DFT results

PBEsol run on vanadium(II) sulfide (VS) [Pnma], (100)-oriented surface, 5.8 Å film (remark: doubtful: it includes the strain energy of another functional's geometry) finished: surface formation energy = 1.39 J m⁻²
PBEsol run on ordered Hf0.5Ti0.5O2 (100) surface [I-4m2], 7.8 Å film finished: surface formation energy = 0.76 J m⁻²
PBEsol run on lautite (CuAsS) [Pnma], (010)-oriented surface, 5.6 Å film finished: surface formation energy = 0.49 J m⁻²
optB88-vdW run on AlInO3 (11-20) surface [R3c], 5.2 Å film (remark: doubtful: it includes the strain energy of another functional's geometry) finished: surface formation energy = 1.43 J m⁻²
PBEsol run on Ni2LaGe2 (100) surface [I4/mmm], 8.3 Å film finished: surface formation energy = 1.41 J m⁻²
r²SCAN run on Pd3Al2 (110) surface [I4/mmm], 4.4 Å film (remark: doubtful: it includes the strain energy of another functional's geometry) finished: surface formation energy = 1.44 J m⁻²
MEAM (force field) run on CoFe4 (001) surface [C2/m], 10.3 Å film finished: surface formation energy = 2.35 J m⁻²
rev-vdW-DF2 run on ordered Sn0.5Ge0.5Te (010) surface [Cm], 4.3 Å film (remark: doubtful: it includes the strain energy of another functional's geometry) finished: surface formation energy = 0.30 J m⁻²
LDA run on Mn3S2Se (010) surface [Immm], 4.9 Å film finished: surface formation energy = 0.46 J m⁻²
PBE run on Pb4SiGe [P4/mmm], (101) surface, 16.6 Å film finished: surface formation energy = 0.36 J m⁻²
PET-OMat-S (machine-learned potential) run on cubic cesium tin(IV) bromide (111) surface, 18.7 Å film finished: surface formation energy = 0.04 J m⁻²
PBEsol run on tetraindium tritelluride (In4Te3) [R-3m], (10-11)-oriented surface, 7.4 Å film finished: surface formation energy = 0.38 J m⁻²
r²SCAN run on Ta2WMo2 [Fmmm], (010) surface, 9.1 Å film (remark: doubtful: it includes the strain energy of another functional's geometry) finished: surface formation energy = 2.87 J m⁻²
PBE run on Cd2PI (11-20) surface [P3m1], 6.5 Å film (remark: doubtful: it includes the strain energy of another functional's geometry) finished: surface formation energy = 0.28 J m⁻²
vdW-DF-cx run on dinickel boride (Ni2B) [I4/mcm], (101)-oriented surface, 8.0 Å film (remark: doubtful: it includes the strain energy of another functional's geometry) finished: surface formation energy = 2.80 J m⁻²
PET-OMat-S (machine-learned potential) run on lanthanum hexaboride (LaB6) [Pm-3m], (111)-oriented surface, 7.2 Å film finished: surface formation energy = 1.60 J m⁻²